Au4Cu4Ge in I4/mmm / r2SCAN+SOC / electronic density of states near the Fermi level (within about 0.2 eV) 0.296 states/eV per atom